First-principles data

Task: estimate the DFT-HSE06 result for interstitial Rh in 4H-SiC (P63mc) (4H polytype, charge 0, spin 1/2, about C1 symmetry, nucleus: C with 3 Si at 1.77 to 1.97 Å and 1 Rh at 1.96 Å, with the most spin).
Answer: A_iso(¹³C) 55.8 MHz, b(¹³C) (where A∥ = a + 2b) 39.2 MHz, Voronoi spin population of the atom 0.416 electrons, s-orbital spin population in the atom's PAW sphere 0.015 electrons and p contribution to the site's PAW-sphere spin magnetisation 0.218 electrons